Simulation summary

formula & space group & case & method & remark & result \\
\hline
AuPd4 & I4/mmm & - & EAM (force field) & without LO-TO splitting & top optical phonon 178 cm-1 \\
monoclinic GaAlIn₂O₄ & C2, monoclinic & - & MACE-MPA-0 (machine-learned potential) & without LO-TO splitting & top optical phonon 707 cm-1 \\
RuSn & Pm-3m & - & DFT (r2SCAN) & - & longitudinal speed of sound in a polycrystal 5.045 km/s; transverse speed of sound in a polycrystal 2.454 km/s; elastic Debye temperature 322.0 K \\
tetragonal Cu₂AgPS₄ & I4̄2m, tetragonal & - & DFT (r2SCAN) & - & lowest optical phonon at the zone centre (negative if imaginary) 35.16 cm⁻¹; mean lattice thermal conductivity at 300 K 1.282 W/(m K); lattice thermal conductivity across the c axis at 300 K 1.369 W/(m K); lattice thermal conductivity along the c axis at 300 K 1.108 W/(m K); mean lattice thermal conductivity at 300 K with a single isotope of each element 1.284 W/(m K) \\
Y2Sc2Si2N & I4/mmm & - & HISS & - & density of states within about 0.2 eV of the Fermi level 0.515 states/eV per atom \\
hexagonal VScB₄ & P6/mmm, hexagonal & - & DFT-PBEsol & - & resistivity times mean free path, ρλ (in the basal plane) 13.60 10⁻¹⁶ Ω m²; resistivity times mean free path, ρλ (along c) 32.12 10⁻¹⁶ Ω m²; Poisson's ratio (Hill average) 0.121; longitudinal speed of sound in a polycrystal 11.34 km/s; transverse speed of sound in a polycrystal 7.442 km/s; elastic Debye temperature 1184 K \\
TiVGe & I4/mmm & +1% uniaxial strain along [100], other dimensions held & DFT-PBEsol & without LO-TO splitting & top optical phonon 320 cm-1 \\
Pb2SeTe & R-3m & -1.5% biaxial strain in the (0001) plane & HISS+SOC & - & volume 30.9 Å³/atom \\
tetragonal ordered Mg₀.₅Hg₀.₅S & I4₁/amd, tetragonal & - & WC & - & calculated band gap 0.00 eV \\
rhombohedral Ti₃La₄O₁₂ & R3̄, rhombohedral & +1.5% (0001) biaxial strain & DFT-PBEsol & without LO-TO splitting & top optical phonon 723 cm-1 \\
monoclinic Au₄Cr & C2/m, monoclinic & +3% (001) biaxial strain & PBEsol+DMFT & - & largest lasting moment of a d shell in the paramagnet 4.381 μB; largest instantaneous moment of a d shell 4.459 μB \\
tetragonal AgPdY₂ & P4/mmm, tetragonal & -1% (110) biaxial strain & DFT-PBEsol & - & energy relative to the unstrained cell 1.794 meV/atom; mean in-plane stress, positive in tension -1.283 GPa \\
tetragonal CuIr₂Nb & I4/mmm, tetragonal & - & optB88-vdW & - & density of states within about 0.2 eV of the Fermi level 0.564 states/eV per atom; mean Fermi velocity 5.128 10⁵ m/s \\
trigonal Mg₃Cd₃S₄Se₂ & P3m1, trigonal & - & DFT-PBEsol & - & mean electron mass 0.17 m_e \\
tetragonal TlNiMg₄ & I422, tetragonal & - & DFT (r2SCAN) & without LO-TO splitting & top optical phonon 274 cm-1 \\
orthorhombic ScAsO₄ & Cmmm, orthorhombic & - & hybrid DFT (HSE06) & - & calculated band gap 2.66 eV \\
rhombohedral TlK₂AsI₆ & R3, rhombohedral & - & DFT-PBEsol & without LO-TO splitting & top optical phonon 138 cm-1 \\
Al3GaS6 & P1 & - & DFT (r2SCAN) & - & volume 21.9 Å³/atom \\
tetragonal PdPtSc₂ & P4/mmm, tetragonal & - & HSE12s & without LO-TO splitting & top optical phonon 307 cm-1 \\
cubic ZnV₆Sb & Pm3̄, cubic & - & PET-OMat-S (machine-learned potential) & - & energy of formation -0.05 eV/atom \\
tetragonal Sn₂Ga₄TeS & I4̄, tetragonal & - & HSEsol+SOC & - & volume 26.6 Å³/atom \\
trigonal Al₂BaH₂ & P3̄m1, trigonal & in the BaGa₂H₂ lattice & DFT-PBEsol & doubtful & resistivity from phonons at 300 K (in the basal plane) 20.41 μΩ cm; resistivity from phonons at 300 K (along c) 25.68 μΩ cm; electron-phonon coupling constant λ 0.091; electrons' mean free path at 300 K 35.87 nm \\
monoclinic Ti₂N₂O & C2/m, monoclinic & in the Hf₂N₂O lattice & SevenNet-l3i5 (machine-learned potential) & without LO-TO splitting & top optical phonon 667 cm-1 \\
orthorhombic ordered AlP₀.₆As₀.₄ & Imm2, orthorhombic & - & DFT-PBEsol & doubtful & mean electron mass 0.33 m_e \\